Simulation summary

Q: What does mBEEF give for Pd6AlCd [P4/mmm]?
A: The density of states within about 0.4 eV of the Fermi energy is 0.733 states/eV per atom.

Q: What does HSE06 give for a neutral Y-on-Pd antisite (site 3 of 4) in YNb2Pd9 [I4/mmm] (24-atom cell)?
A: The density of states within about 0.4 eV of the Fermi energy is 0.364 states/eV per atom.

Task: estimate the SCAN result for CoPtNi2Al4 [I4/mmm].
Answer: density of states within about 0.4 eV of the Fermi energy 0.324 states/eV per atom, spin polarization ratio near the Fermi energy -1.25 % and highest spin moment of any atom 1.387 Bohr magnetons

Task: estimate the HSE06 result for a neutral Co vacancy in TaCo4Ag [F-43m] (24-atom cell).
Answer: density of states within about 0.4 eV of the Fermi energy 0.373 states/eV per atom, spin polarization ratio near the Fermi energy -20.63 %, net μ$_{spin}$ per cell 23.63 Bohr magnetons and highest spin moment of any atom 2.019 Bohr magnetons

Q: What does LDA give for TiMo2S6 [Cm]?
A: The density of states within about 0.4 eV of the Fermi energy is 0.404 states/eV per atom.

Q: What does MS-PBEl give for FeW7B4 [Amm2] (far pair)?
A: The density of states within about 0.4 eV of the Fermi energy is 0.512 states/eV per atom, the spin polarization ratio near the Fermi energy is -4.34 %, the net μ$_{spin}$ per cell is 4.075 Bohr magnetons and the highest spin moment of any atom is 2.031 Bohr magnetons.

Task: estimate the PBEsol result for Pd substituting for Ag (next to 5 Ag and 7 Au) in Au7Ag5 [C2/m] (1 in 15).
Answer: density of states within about 0.4 eV of the Fermi energy 0.275 states/eV per atom

Q: What does PBEsol give for Co4InSe8 [I-4m2]?
A: The density of states within about 0.4 eV of the Fermi energy is 0.618 states/eV per atom.